DFT results

compound; space group; method; onset of direct absorption at 1 per μm [eV]; calculated onset above band gap [eV]; onset of direct absorption at 10 per μm [eV]; direct absorption at 589 nm [per μm]; efficiency of an ideal solar cell 0.5 μm thick by direct absorption [%]
Cs2RbNpCl6; No. 14; r²SCAN+rVV10 shifted to the HSE06 gap; 4.93; 1.11; 5.16; 0.00; 0.0
La3NbO7; Cmcm; r²SCAN shifted to the HSE06 gap; 4.64; 0.29; 4.80; 0.00; 0.0